Simulation summary

Task: estimate the ωB97M-V//ωB97X-D3(BJ) result for the gas-phase dissociative ionization e⁻ + Hf(NMe2)2(NEtMe) → Hf(NMe2)(NEtMe)⁺ (rearranged) + NMe2 + 2 e⁻ (remark: not checked against measurements).
Answer: thermodynamic energy threshold E_thr at 0 K 9.30 eV

Q: What does PBEsol ΔSCF on r²SCAN geometries give for As on O's site in wurtzite ZnO (P63mc) (charge -1, atom: Zn with 3 O at 1.99 Å and 1 As at 2.28 Å, 2.3 Å from the defect) (remark: such values missed their lab check, which had only other elements)?
A: The Zn 2p XPS chemical shift relative to the defect-free host is -0.53 eV.